HfO$_2$($\bar{1}$11) (monoclinic, hydroxylated, terminal OH 2.3/nm², bridging OH 2.3/nm²), band of the O-H stretch of OH bonded to Hf (one mode per cell) at the reacting site before the step O-H* + TiCl4 → O-TiCl3* + HCl, cell area 1.3 nm²
functional: r2SCAN+rVV10
remark: not checked against measurements
IR intensity per cell with the field normal to the surface: 13 km/mol

a Ge dangling bond (backed by two Si and one Ge) near the interface of SiO2 on relaxed Si0.75Ge0.25(001), 0.9 Å into the Si0.75Ge0.25 from interface 1, total charge 0, reaction: Ge• + HF → Ge-F + H
functional: HSE06 + transition-state theory with a kT/h prefactor
remark: one path at one site in one model; the released atom ends up bonded, not free; the products have a lower arrangement; not checked against measurements
zero-point-corrected log10 of the reverse reaction rate in s⁻¹ at 125 °C: 3.5
zero-point-corrected log10 of the reverse reaction rate in s⁻¹ at 400 °C: 7.6

InAs (F-43m) with F on 3.12% of the As sites (5.6×10²⁰ cm⁻³), periodic array of neutral dopants, at the undoped r2SCAN+rVV10 lattice, site symmetry mm2, no spin-orbit coupling
functional: LAK on r2SCAN geometries
remark: not checked against measurements
CB group velocity divided by that of the pristine host, corrected for supercell folding and taken at the level one electron per impurity atom would reach: 0.84
conduction-band unfolding weight at the nominal Fermi energy for one electron per impurity: 61 %
F-derived fraction of the conduction band (CB) at the nominal Fermi level for one electron per impurity: 0.2 %
replaced-atom character of the undoped conduction band at the energy corresponding to a filling of one electron per dopant: 1.2 %

reactant complex of the gas-phase ligand exchange NiH(tmeda)Cl + AlH3 → NiH2(tmeda) + AlH2Cl, triplet; tmeda: tetramethylethylenediamine
functional: ωB97X-D3(BJ)
d(Ni–Al) of the additional bond between the reactants: 2.51 Å
Mayer bond order of the extra nickel–aluminum bond connecting the two reactant fragments: 0.42
d(H–Al) of the additional bond between the reactants: 1.71 Å
Mayer bond order of the extra hydrogen–aluminum bond connecting the two reactant fragments: 0.55
overall charge on the first reactant's atoms by Hirshfeld (stockholder) partitioning: 0.19 e
excess of spin-up over spin-down electrons on the first reactant's atoms: 1.86

Br/Al(111) at a coverage of 4.8 atoms/nm², recoil ejection of AlBr2 from the surface, kick along the outward normal to the group AlBr2 as a whole, which has 1 Al-Al and 1 Al-Br bonds to the surface and whose Al lies 0.98 Å below the highest atom, 0.83 nm² cell at 0 K, one trajectory after a recoil of 4.764 eV, the departing fragment being the kicked atoms with any ligands that hung on them, less any that have broken away
functional: r2SCAN molecular dynamics
retarding force on the leaving fragment at 268.88 fs: 1.58 eV/Å
retarding force on the leaving fragment at 413.02 fs: 1.46 eV/Å

TiC (Fm-3m), La on Ti's site
functional: optB86b-vdW on r2SCAN geometries
remark: not checked against measurements
La impurity formation energy, referenced to bulk La and bulk Ti: 7.11 eV

Si(111) terminated with one Cl per outermost Si atom, etch step (*Si)2SiCl2 + Cl(g) → (*Si)SiCl3 + *Si• (Cl• breaking the Si-Si back bond; once the site has reacted with 1 Cl2), 1.15 nm² surface cell
functional: r2SCAN+rVV10
remark: an adsorbed atom starts beneath the surface; includes the strain of a crowded layer
zero-point vibrational energy correction to the barrier from the adsorbed state: -0.01 eV

ordered Hf$_{0.5}$Zr$_{0.5}$O$_2$ (P2$_1$), Mn replacing Hf ($\mathrm{Mn_{Hf}}$), chemically ordered alloy
functional: HSE06
minimum Mn–O interatomic distance in charge state +2: 1.87 Å
Mn off-site displacement, q = +2: 0.39 Å
minimum Mn–O interatomic distance in charge state +1: 1.87 Å
Mn off-site displacement, q = +1: 0.40 Å
minimum Mn–O interatomic distance in charge state 0: 1.86 Å
Mn off-site displacement, q = 0: 0.32 Å

one Cl atom on free-standing graphene with a six-atom hole (one ring)
functional: r2SCAN+rVV10
remark: r2SCAN+rVV10 missed the one such barrier measured; a lower site may be missing; the atom falls into the opening, which then holds it; a hop in from further out wasn't calculated; leaving the opening costs more
energy barrier for passing through the sheet from the landing site: 0.00 eV

wurtzite aluminium nitride (P6$_3$mc), Ge replacing Al neighboring Si replacing Al ($\mathrm{Ge_{Al}}$–$\mathrm{Si_{Al}}$), charge +1, spin 1/2, about Cs symmetry, nucleus: Al with 4 N at 1.88 to 1.90 Å, 6.21 Å from the atom with the most spin, mean of 2 alike
functional: DD-PBE0 on HSE06 geometries
remark: this charge is never the stable one; rough, as it's sensitive to the k-mesh; the isotropic part lacks core polarization
isotropic ²⁷Al HFCC: 9.41 MHz
b(²⁷Al) = (A$_∥$ − A$_{iso}$)/2: 0.18 MHz

Ni(iPr-amd)2 adsorbed on Al/Ni-terminated NiAl(110) precovered with 3.0 C2H5 per nm², 1.64 nm² cell, iPr-amd: N,N'-diisopropylacetamidinate
functional: r2SCAN+rVV10//rev-vdW-DF2
remark: the same calculation in rev-vdW-DF2 missed its lab check on clean surfaces
E$_{ad}$ (negative = bound): -1.42 eV
ΔE$_{ads}$ relative to the clean surface (positive = weaker adsorption): 0.81 eV

bixbyite diindium trioxide (Ia$\bar{3}$), Sn replacing In neighboring Zn replacing In ($\mathrm{Sn_{In}}$–$\mathrm{Zn_{In}}$), charge +1, spin 1/2, on the In site with 6 O at a mean 2.19 Å and the In site with 6 O at a mean 2.19 Å, about C1 symmetry, nucleus: In with 6 O at 2.15 to 2.27 Å, 2.27 Å from the atom with the most spin
functional: PBEsol on HSE06 geometries
remark: a lower, rearranged state exists; the isotropic part lacks core polarization
A$_{iso}$(¹¹⁵In): -61.2 MHz
axial component of the ¹¹⁵In hyperfine tensor, (A∥ − a$_{iso}$)/2: -1.57 MHz